formula; space group; case; theory; remark; result
α-cristobalite SiO2(101) with 4.9 single silanols per nm²; -; "C atom (in C16H41N4Nb; bonded to 3 H and C; one of 9 alike) of reacted Nb(NtBu)(NEt2)3 (turned into C16H41N4Nb (with H2 from the slab, on O)), coverage 0.61 per nm²"; PBEsol ΔSCF on r2SCAN+rVV10 geometries; "not checked against measurements; other products may be lower"; core-level C 1s binding-energy shift (relative to C bonded to 3 H and C in gaseous Nb(NtBu)(NEt2)3, 1.53 Å from its heavy neighbour) 0.46 eV
amorphous InGaZnO₄ (a-InGaZnO₄); -; "O vacancy (charge +1; the missing O was bonded to 2 In and 1 Ga; nearest metals In at 1.7 Å, Ga at 1.9 Å, In at 2.3 Å, Ga at 3.7 Å and Ga at 3.7 Å)"; r2SCAN; "not checked against measurements; a learned potential made the glass; this form is never the stable one in HSE06"; "standard deviation σ of the entire In, Ga and H hyperfine pattern in ESR 108.4 mT; standard deviation σ of the entire In, Ga and H hyperfine pattern in ESR after removing the nucleus with the largest contribution 34.0 mT; spin participation ratio (as a fraction of a cell of about 170 atoms) 0.066"
Ru (ruthenium metal); No. 194; nitrogen diffusing interstitially, slowest axis, ∥ (001) plane; r2SCAN + harmonic transition-state theory; this method missed its lab check on diffusivities; "log₁₀ D (D in m²/s) at 100 °C -22.7; log₁₀ D (D in m²/s) at 400 °C -15.4; log₁₀ D (D in m²/s) at 800 °C -12.0; apparent activation energy of the diffusion coefficient at 400 °C 1.21 eV; log₁₀[D₀/(m² s⁻¹)] at 400 °C -6.3"
monoclinic HfO2; P21/c; interstitial Mo, net spin 2 μB at charge +2 and 1 μB at charge +1, in a metastable form at charge +1; HISS; such barriers missed their lab check, and real ones can be far lower; "classical activation energy for electron capture at charge +2, from the CC diagram 0.51 eV; Marcus-theory energy barrier to electron capture, initial charge +2 0.46 eV"